Relaxed structures from a DFT study of one P atom on free-standing monolayer 1H-WS2 with two S vacancies, one in each face and as close as they can be

They can include metastable forms, forms that only their symmetry keeps from distorting, and reference structures, such as a clean host or a free molecule. Many lattices were held, and may come from another functional. Learned potentials proposed many of the starting structures, and made any amorphous part.

A sheet (1 P, 52 S and 27 W atoms, net moment 1 μB), relaxed in r2SCAN+rVV10:
80
Lattice="14.2861 8.2481 0 -14.2861 8.2481 0 0 0 17" pbc="T T F"
S 1.577 2.626 5.942
S -9.534 5.504 5.941
S -6.333 5.489 5.942
S -3.143 5.464 5.945
S -7.945 8.244 5.939
S -4.74 8.239 5.946
S 11.249 8.247 5.945
S -11.203 8.256 5.944
S -9.514 10.984 5.947
S -6.324 10.993 5.947
S -3.135 11.007 5.947
S 0.019 10.997 5.947
S 3.174 11.008 5.945
S 6.364 10.988 5.945
S 9.554 10.975 5.943
S -1.5 13.825 5.948
S 1.534 13.831 5.941
S -1.526 2.624 5.989
S 0.026 5.455 5.95
S 3.186 5.461 5.955
S 6.377 5.493 5.953
S -1.562 8.225 5.954
S 1.608 8.229 5.954
S 4.784 8.237 5.955
S 7.993 8.244 5.954
S -4.715 13.752 5.951
W -3.163 3.629 7.508
W 0.05 3.601 7.497
W 3.176 3.614 7.51
W -11.143 6.437 7.495
W -7.935 6.411 7.495
W -4.735 6.399 7.5
W -1.562 6.378 7.51
W 1.604 6.386 7.514
W 4.778 6.396 7.511
W 7.976 6.411 7.509
W 12.88 9.002 7.51
W -12.837 9.064 7.501
W -9.545 9.156 7.499
W -6.34 9.154 7.499
W -3.148 9.162 7.505
W 0.022 9.156 7.508
W 3.19 9.165 7.507
W 6.383 9.155 7.507
W 9.598 9.156 7.511
W -7.917 11.903 7.506
W -4.727 11.913 7.505
W -1.545 11.939 7.504
W 1.582 11.944 7.499
W 4.767 11.916 7.498
W 7.957 11.9 7.5
W -3.108 14.681 7.507
W 0.011 14.851 7.494
S -9.535 5.508 9.049
S 1.532 13.835 9.048
S -1.547 2.627 9.058
S 1.566 2.634 9.066
S 0.022 5.442 9.066
S -6.338 5.493 9.053
S -3.154 5.47 9.066
S 3.188 5.459 9.068
S 6.377 5.49 9.065
S -7.944 8.241 9.055
S -4.744 8.239 9.056
S -1.564 8.228 9.062
S 1.608 8.234 9.066
S 4.785 8.24 9.063
S 7.992 8.245 9.065
S 11.259 8.249 9.073
S -11.203 8.255 9.052
S -9.511 10.977 9.062
S -6.324 10.988 9.059
S -3.134 11.008 9.062
S 0.022 11.003 9.061
S 3.174 11.015 9.058
S 6.362 10.994 9.058
S 9.544 10.981 9.066
S -4.713 13.75 9.062
S -1.495 13.828 9.056
P -1.724 2.709 11.061

A sheet (1 P, 52 S and 27 W atoms, net moment 1 μB), relaxed in r2SCAN+rVV10:
80
Lattice="14.2861 8.2481 0 -14.2861 8.2481 0 0 0 17" pbc="T T F"
S -4.756 2.745 6.918
S 4.754 2.745 6.918
S -9.561 5.519 6.94
S -6.36 5.501 6.91
S -3.17 5.487 6.912
S -0.002 5.457 6.939
S 3.167 5.487 6.912
S 6.358 5.501 6.909
S 9.559 5.519 6.939
S -7.951 8.248 6.913
S -4.763 8.248 6.905
S -1.586 8.238 6.909
S 1.583 8.238 6.909
S 4.761 8.248 6.904
S 7.949 8.248 6.912
S -6.344 11.004 6.909
S -3.169 11.009 6.912
S -0.002 11.005 6.918
S 3.167 11.009 6.912
S 6.341 11.005 6.909
S -1.552 2.694 6.965
S 1.548 2.693 6.965
S -11.179 8.243 6.965
S 11.177 8.243 6.965
S -1.559 13.807 6.965
S 1.556 13.807 6.965
W -0.002 3.635 8.526
W -6.355 3.669 8.469
W -3.174 3.663 8.482
W 3.172 3.663 8.482
W 6.352 3.668 8.469
W -11.14 6.431 8.527
W -7.944 6.42 8.477
W -4.764 6.413 8.465
W -1.591 6.408 8.477
W 1.588 6.407 8.476
W 4.762 6.413 8.464
W 7.941 6.42 8.477
W 11.137 6.43 8.526
W -9.529 9.164 8.483
W -6.351 9.167 8.465
W -3.174 9.164 8.465
W -0.002 9.16 8.469
W 3.172 9.164 8.464
W 6.349 9.167 8.465
W 9.526 9.164 8.482
W -4.756 11.916 8.477
W -1.588 11.917 8.482
W 1.584 11.917 8.483
W 4.755 11.916 8.477
W -1.596 0.921 8.583
W 1.594 0.92 8.583
W -0.001 14.654 8.583
P -0.002 0 10.039
S -4.774 2.756 10.033
S 4.771 2.755 10.033
S -9.52 5.495 10.048
S -6.351 5.501 10.029
S -3.184 5.503 10.034
S -0.001 5.505 10.047
S 3.181 5.503 10.034
S 6.349 5.501 10.029
S 9.518 5.496 10.047
S -4.763 8.248 10.022
S -1.591 8.246 10.029
S 1.588 8.247 10.028
S 4.761 8.248 10.022
S -7.93 8.252 10.035
S 7.928 8.252 10.034
S -6.348 10.997 10.029
S -3.176 10.988 10.034
S -0.002 10.985 10.033
S 3.173 10.988 10.034
S 6.346 10.996 10.029
S -1.62 2.758 10.095
S 1.617 2.758 10.096
S -11.089 8.27 10.096
S 11.087 8.271 10.096
S -1.581 13.715 10.096
S 1.578 13.715 10.096
